Calculated properties

Ba3 S7 Ti2 (I4/mmm), neutral V_Ba center (12-fold site), 24-atom cell, chemical potentials of the pure elements by r2SCAN+SOC (remark: doubtful: it includes the strain energy of another functional's geometry) => defect formation energy 7.56 eV
Ir1 La1 Mg1 Si2(100) surface (I-4m2), 8.2 Å thick film by DFT-HSE06 => work function 3.59 eV
MgAu6 (P4/mmm), neutral Mg vacancy, 28-atom cell by DFT-PBEsol => density of states within about 0.4 eV of the Fermi level 0.263 states/eV per atom
Mo1 Se8 Ta2 W1 (P1), neutral W_Se center (site 5 of 8), periodic cell with 24 atoms by r2SCAN+rVV10 => mean outward shift of the defect site's first shell of neighbours -0.117 Å, largest shift of a host atom 0.144 Å
Cr1 F6 Ga1 In1 (C2), neutral V_F center (site 3 of 3), periodic cell with 27 atoms by DD-r2SCANH => calculated widest gap near the Fermi level 4.540 eV, calculated gap between filled and empty levels 4.540 eV, net spin moment of the cell 11 μB, largest spin moment on one atom 3.391 μB
Ni8 Pt1(100) surface (I4/mmm), 3.7 Å thick film by HSEsol (remark: doubtful: it includes the strain energy of another functional's geometry) => surface energy 1.80 J/m²
O3 Ti1 Zn1(010) surface (P-1), 9.7 Å thick film by DFT-HSE06 => ionization potential 8.28 eV
GdCr2Si2 (I4/mmm), (100) surface, 5.7 Å film by mBEEF (remark: doubtful) => work function 4.07 eV
Ag4 Hg2 S1 Se7 Sn2 (Pm) by MS-PBEl (remark: doubtful: it includes the strain energy of another functional's geometry) => energy of formation -0.19 eV per atom
Ge1 La5 Rh2 (Fmmm), neutral La_Rh center, periodic cell with 32 atoms by r2SCAN+SOC => density of states within about 0.4 eV of the Fermi level 0.921 states/eV per atom
GdPd2Si (Pnma) by DFT-PBEsol => density of states within about 0.4 eV of the Fermi level 0.502 states/eV per atom, spin polarisation near the Fermi level -11.93 %, shear modulus (Hill average) 52.49 GPa, Young's modulus (Hill average) 139.6 GPa, largest spin moment on one atom 6.998 μB, Poisson's ratio (Hill average) 0.330
Ag3 Sc1 Zn2(10-10) surface (P63/mmc), 11.6 Å thick film by r2SCAN+D3(BJ)-ATM => calculated band gap 0.00 eV
double perovskite La2CoPtO6 by PBEsol+DMFT => largest lasting moment of a d shell in the paramagnet 2.752 μB, largest instantaneous moment of a d shell 2.807 μB
Ag1 Al6 Ni1 Pt2 (P3m1) by EAM (force field) => elastic constant C11 39.96 GPa, elastic constant C12 105.4 GPa, elastic constant C13 56.81 GPa, elastic constant C33 132.8 GPa, elastic constant C44 -5.19 GPa
ordered Hg0.25Zn0.75S(11-20) surface (P3m1), 3.9 Å thick film by DFT-r2SCAN => surface energy 0.32 J/m²
Al4Si2SeS (I-4) by DFT-r2SCAN => bulk modulus 69 GPa